Simulation summary

r2SCAN+SOC predicts that hexagonal GaPtHf (space group P6̄2c, no. 190) has a DOS near EF (about ±0.4 eV) of 0.283 states/eV per atom. r2SCAN predicts that tetragonal IrBa₂O₄ (space group I4/mmm, no. 139) has a DOS near EF (about ±0.4 eV) of 0.467 states/eV per atom. PBEsol+SOC predicts that rhombohedral AgMoCl₆ (space group R3̄, no. 148) has a DOS near EF (about ±0.4 eV) of 0.500 states/eV per atom, a max. atomic spin moment ms of 0.880 Bohr magnetons and a maximum absolute local orbital moment of 0.111 Bohr magnetons. optB88-vdW gives the In_Ir defect in D019 Ir₃Mo (1 out of 18) a DOS near EF (about ±0.4 eV) of 0.713 states/eV per atom. optB86b-vdW predicts that orthorhombic Fe₂VTaP₂ (space group Pmn2₁, no. 31) has a DOS near EF (about ±0.4 eV) of 0.640 states/eV per atom. r2SCAN gives tetragonal AlRh₃La₂Si₄ (space group P4̄m2, no. 115) a DOS near EF (about ±0.4 eV) of 0.529 states/eV per atom. LDA predicts that the Bi_Au defect in auricupride (Cu₃Au) (1 out of 8) has a DOS near EF (about ±0.4 eV) of 0.278 states/eV per atom. r2SCAN predicts that a neutral Zn vacancy in TiNiZnIn (space group F-43m) (32-atom cell) has a DOS near EF (about ±0.4 eV) of 0.467 states/eV per atom. r2SCAN+D3(BJ)-ATM gives hexagonal Al₃Ga₂Sr₂Ba (space group P6₃/mmc, no. 194) a DOS near EF (about ±0.4 eV) of 0.376 states/eV per atom. HISS gives orthorhombic RuTiSi (space group Pnma, no. 62) a DOS near EF (about ±0.4 eV) of 0.134 states/eV per atom. PBEsol predicts that the v_La⁰ defect (next to 4 Ru and 10 Sn) in monoclinic Sn₇Ru₂La₃ (space group P2/m, no. 10) (24-atom host supercell) has a DOS near EF (about ±0.4 eV) of 0.613 states/eV per atom. BEEF-vdW predicts that a neutral Ca-on-Mn antisite in BaCaMn2O5 (space group P4/mmm) (36-atom cell) (remark: not the ground state) has a DOS near EF (about ±0.4 eV) of 0.170 states/eV per atom, a spin polarization near the Fermi level of 76.41 %, a net μ_spin per cell of 27 Bohr magnetons and a max. atomic spin moment ms of 3.602 Bohr magnetons. r2SCAN predicts that tetragonal RhFe₃Ti₄ (space group P4/mmm, no. 123) (remark: doubtful) has a DOS near EF (about ±0.4 eV) of 0.572 states/eV per atom, a spin polarization near the Fermi level of 16.54 % and a max. atomic spin moment ms of 1.467 Bohr magnetons. PBEsol gives ZrNi3Ge2 (space group P63/mmc) a DOS near EF (about ±0.4 eV) of 0.643 states/eV per atom. r2SCAN+D3(BJ) predicts that trigonal VHf₂S₄Se₂ (space group P3̄m1, no. 164) has a DOS near EF (about ±0.4 eV) of 0.227 states/eV per atom, a spin polarization near the Fermi level of 78.83 % and a max. atomic spin moment ms of 1.375 Bohr magnetons. BEEF-vdW gives monoclinic NiPt₂Zr₃ (space group P2₁/m, no. 11) a DOS near EF (about ±0.4 eV) of 0.775 states/eV per atom. HSEsol gives the Hg_Cd defect in tetragonal CdY₂Ge₂ (space group P4/mbm, no. 127) (1 out of 6) a DOS near EF (about ±0.4 eV) of 0.240 states/eV per atom. r2SCAN+rVV10 predicts that the Sb_Tc defect in rhombohedral TcAg₂I₆ (space group R3̄, no. 148) (1 out of 4) has a DOS near EF (about ±0.4 eV) of 0.797 states/eV per atom. r2SCAN predicts that the Ni_Ir defect in tetragonal IrRu (space group I4₁/amd, no. 141) (1 out of 16) has a DOS near EF (about ±0.4 eV) of 0.978 states/eV per atom. HSE06 predicts that the v_Co⁰ defect (site 1 of 4) in monoclinic Co₈MoNb₂Ta (space group Cm, no. 8) (36-atom host supercell) has a DOS near EF (about ±0.4 eV) of 0.496 states/eV per atom and a spin polarization near the Fermi level of 13.38 %. r2SCAN predicts that cubic Rh₄Ru₄Mn₄Si₃Ge (space group P4̄3m, no. 215) has a DOS near EF (about ±0.4 eV) of 0.454 states/eV per atom, a spin polarization near the Fermi level of 89.16 % and a max. atomic spin moment ms of 3.640 Bohr magnetons. r2SCAN predicts that orthorhombic Al₇CuNiPt₃ (space group Amm2, no. 38) has a DOS near EF (about ±0.4 eV) of 0.349 states/eV per atom. r2SCAN+rVV10 gives the v_Rh⁰ defect in orthorhombic Al₆CoRh₂Ru₃ (space group Immm, no. 71) (24-atom host supercell) a DOS near EF (about ±0.4 eV) of 0.346 states/eV per atom. SCAN+rVV10 predicts that HfSnTaSe6 (space group R3) has a DOS near EF (about ±0.4 eV) of 0.226 states/eV per atom and an energy of mixing ΔE_mix (reference states: Hf₂TaSe₆ and Sn₂TaSe₆, both in space group R3̄) of 4.776 meV atom⁻¹. PBEsol predicts that the O_F defect in elpasolite TiNaRb₂F₆ (1 out of 24) has a DOS near EF (about ±0.4 eV) of 0.353 states/eV per atom, a spin polarization near the Fermi level of 91.47 %, a net μ_spin per cell of 3 Bohr magnetons and a max. atomic spin moment ms of 0.690 Bohr magnetons. r2SCAN+D3(BJ) predicts that the Cd_Cu defect in khatyrkite (CuAl₂) (25% Cd doping) has a DOS near EF (about ±0.4 eV) of 0.290 states/eV per atom. PBEsol predicts that monoclinic PtRhFe₄ (space group P2/m, no. 10) has a DOS near EF (about ±0.4 eV) of 0.929 states/eV per atom, a spin polarization near the Fermi level of -40.49 % and a max. atomic spin moment ms of 2.785 Bohr magnetons. HSE06 gives a neutral Eu vacancy (next to 3 Cu, 6 P and 3 Zn) in Eu3Cu2Zn2P4 (space group P-3m1) (33-atom cell) a DOS near EF (about ±0.4 eV) of 0.445 states/eV per atom, a spin polarization near the Fermi level of 80.90 %, a net μ_spin per cell of 54.74 Bohr magnetons and a max. atomic spin moment ms of 6.865 Bohr magnetons. r2SCAN+rVV10 gives the v_Si⁰ defect (9-fold site) in monoclinic Ru₂Zr₃Si₄ (space group C2/m, no. 12) (27-atom host supercell) a DOS near EF (about ±0.4 eV) of 0.501 states/eV per atom. PBEsol predicts that orthorhombic Al₃CuInMg₂Ge₂ (space group Amm2, no. 38) has a DOS near EF (about ±0.4 eV) of 0.320 states/eV per atom and an energy of mixing ΔE_mix (reference states: Mg₃CuAl₃Ge₂ and In₃CuAl₃Ge₂, both in space group P6̄2m) of 13.23 meV atom⁻¹. LDA predicts that tetragonal Ag₂KCsF₆ (space group I422, no. 97) has a DOS near EF (about ±0.4 eV) of 0.264 states/eV per atom. PBEsol predicts that hexagonal Zn₂Rh₃Sr (space group P6/mmm, no. 191) has a DOS near EF (about ±0.4 eV) of 1.048 states/eV per atom, a G_VRH of 54.98 GPa, a polycrystalline Young's modulus (Hill) of 144.8 GPa, an elastic stiffness constant C11 of 186.7 GPa, an elastic stiffness constant C12 of 99.12 GPa and an elastic stiffness constant C13 of 93.85 GPa.